[PBEsol] Pb3CdSnS5 (No. 160), -0.5% uniaxial strain along [0001] (remark: without LO-TO splitting): top zone-centre optical mode = 242 cm⁻¹
[PBEsol] YCuOS (No. 166) (remark: without LO-TO splitting): top zone-centre optical mode = 462 cm⁻¹